1. ordered GaSe0.5S0.5 (space group C2/m, monoclinic): SCAN+rVV10 enthalpy of formation -0.67 eV per atom
2. V4ZnC2P (space group P-6m2, hexagonal): r²SCAN enthalpy of formation -0.64 eV per atom
3. HfSnGe2O8 (space group Cmmm): LDA effective mass of electrons 0.30 m0
4. TaIr2Cu (space group P4/mmm, tetragonal): r²SCAN resistivity ρ at 300 K 11.1 uOhm cm
5. Cs3F2Br (space group P-3m1, trigonal), -4.5% biaxial strain parallel to (10-10), zero out-of-plane strain: r²SCAN calculated smallest valence-to-conduction band gap at the same k-point 5.139 eV
6. In2S2Se (space group Cc, monoclinic): PET-OMat-S (machine-learned potential) enthalpy of formation -0.54 eV per atom
7. Ba2ZnCuP2 (space group P-6m2): GGA-PBEsol magnetization M 0.02 μB per atom
8. Au4AgSn3 (space group Pmm2, orthorhombic): PET-MAD-S 1.6 (machine-learned potential) lowest zone-centre optic mode frequency (negative when imaginary) 29.69 cm-1
9. CaPd2SiAs (space group Fmm2, orthorhombic): HISS calculated band gap 0.00 eV
10. Cd2HfO4 (space group C2/m): GGA-PBEsol cell volume per atom 13.4 Å3/atom
11. Al3GaSb2Bi2 (space group Fmm2, orthorhombic), uniaxially strained by -2% along [010]: HSE maximum first-shell bond length around aluminum 2.731 Å, average Poisson strain 0.474 %
12. Sb4BNAs4 (space group I-4, tetragonal): MACE-MPA-0 (machine-learned potential) cell volume per atom 24.0 Å3/atom
13. EuScZn4 (space group Pmmm): r²SCAN enthalpy of formation -0.32 eV per atom
14. TaNbGaB (space group Cm, monoclinic): r²SCAN density 9.806 g/cm3, average nearest-neighbor distance ⟨dNN⟩ 2.376 Å, unit-cell edge length a 13.88 Å, lattice parameter b 3.173 Å, c 5.499 Å, β (conventional cell) 97.61 degrees
15. ZnP2 (space group Pna21, orthorhombic), fixed HgP2 cell: r²SCAN average nearest-neighbor distance ⟨dNN⟩ 2.313 Å, mean distance d_avg of the 4 nearest atoms from the Zn site 2.530 Å
16. MgCu2Ga (space group P4/mmm, tetragonal), under +2.4% shear between [100] and [001]: HISS electronic density of states near the Fermi level (within about 0.2 eV) 0.220 states/eV per atom, average band velocity magnitude at EF 12.34 10⁵ m/s, strain energy 1.639 meV atom⁻¹, stress in shear 1.628 GPa